Computed values

1. strontium palladium phosphide SrPdP [P6₃/mmc, no. 194], (11-20) facet, 10.2 Å slab: PET-MAD-S 1.6 (machine-learned potential) specific surface energy 1.1 J/m²
2. Nb₃Cr intermetallic [Fm-3m, no. 225], Ti at the Cr position, 1 in every 8 substituted: HSE06 DOS within ~0.4 eV of EF 0.967 states/eV per atom
3. TiIrCo₂ intermetallic [P4/mmm, no. 123], neutral Co-on-Ir antisite defect, 32-atom supercell, elemental reference states: PBEsol formation enthalpy 0.8 eV
4. distrontium silicide [Pnma, no. 62]: HSE06 calculated band gap 0.8 eV
5. Sr₂MgGa₃Sn₄ intermetallic [C222, no. 21], neutral Sn vacancy (site 3 of 3), 30-atom host supercell: HSE06 DOS within ~0.4 eV of EF 0.345 states/eV per atom
6. Y₅P₄Sb [R-3m, no. 166], (11-20) facet, 6.0 Å slab: r2SCAN specific surface energy 1.6 J/m²
7. strontium magnesium bismuth phosphide Sr₄Mg₂BiP₃ [Cm, no. 8]: PBEsol average volume per atom 28 A^3/atom
8. Zr5TiZn4 [P4/mmm], neutral Ti vacancy, 40-atom cell, from the pure elements: vdW-DF3-opt1 (remark: doubtful: it includes the strain energy of another functional's geometry) formation enthalpy 1.9 eV
9. Hf₂MoRu intermetallic [P4/mmm, no. 123]: LDA (remark: doubtful: it includes the strain energy of another functional's geometry) ΔHf -0.4 eV per atom
10. AlTaSe₃S [C2/m, no. 12]: rev-vdW-DF2 average volume per atom 22 A^3/atom
11. zinc vanadium oxide ZnVO₃ [P-1, no. 2], (0 0 1) facet, 10.0 Å slab: MS1 highest spin magnetic moment among all atomic sites 1.006 Bohr magnetons
12. delta-platinum dibismuthide, (1 0 0) facet, 11.2 Å slab: HISS+SOC calculated band gap 0.0 eV; vs measured: bulk PtBi2 (phase not stated): band gap 0 eV (a metal, no gap)
13. Rh3S8 [R-3]: r2SCAN (remark: doubtful) a-axis length 8.078 Å, lattice constant c 9.745 Å
14. YPd7Si2 [I4/mmm], (100) surface, 4.0 Å film: HSE12 DOS within ~0.2 eV of EF 0.315 states/eV per atom
15. cesium sodium manganese hydride Cs₂NaMnH₆ [P-3m1, no. 164]: optB86b-vdW magnetic moment 0.2 μ_B/atom
16. Nb₄Se₃S₅ [Cm, no. 8]: r2SCAN+D3(BJ) mean interatomic distance between selenium and its 3 nearest neighbouring atoms 2.599 Å, mean interatomic distance between sulfur and its 3 nearest neighbouring atoms 2.473 Å
17. Sr3CoPtO6 [R-3c], Al substituting for Co, 1 in 4: SOGGA (remark: doubtful: the run may have ended in a false, metastable or unconverged electronic or spin state) calculated largest gap near EF 0.846 eV, calculated E_LUMO − E_HOMO 0.000 eV
18. CaNb2Ir2 [I4/mmm], Sc substituting for Nb, 1 in 10: HSE06 DOS within ~0.4 eV of EF 0.367 states/eV per atom
19. CdO [P63/mmc], (11-20) surface, 9.6 Å film: PBEsol CBM depth below vacuum 5.2 eV
20. VNbCSn [P-3m1]: r2SCAN+rVV10 DOS within ~0.4 eV of EF 0.586 states/eV per atom
21. mercury lead oxide HgPbO₃ [R-3, no. 148], (11-20) facet, 8.7 Å slab: MS1 (remark: doubtful: it includes the strain energy of another functional's geometry) specific surface energy 0.6 J/m²
22. NiCu₁₅ intermetallic [P-6m2, no. 187], neutral Cu vacancy (site 3 of 5), 48-site supercell, μ_Cu at the Cu-rich limit: r2SCAN+rVV10 formation enthalpy 1.4 eV
23. SbAsS₃ [Pnma, no. 62], Cl at the S position (2-fold site), 1 in every 24 substituted: rVV10 (remark: doubtful) substitution energy E_sub -0.2 eV
24. Hf₄InSn intermetallic [P4/mcc, no. 124], Ta at the Hf position, 1 in every 16 substituted: HSE06 (remark: doubtful: it includes the strain energy of another functional's geometry) substitution energy E_sub 0.6 eV